Simulation summary

When a Zn atom (bonded to 4 O; 3.37 Å from the defect) at interstitial H (charge -1; as H on metal; nearest metals In at 1.8 Å, In at 2.1 Å, Zn at 2.2 Å, Zn at 2.4 Å and Zn at 3.2 Å) in In-Ga-Zn oxide (amorphous, 1:1:4 metal atomic ratio) is calculated with r2SCAN (remark: not checked against measurements; a learned potential made the glass; usually not the lowest form at this charge; without the cell's charged background, about 0.2 eV higher per unit of positive charge; with the core hole its sign may differ), the initial-state ΔBE(Zn 1s) vs. the Zn mean in the defect-free film is -0.29 eV and the initial-state Zn 1s core-level binding energy shift relative to the same atom in the defect-free structure is -0.14 eV.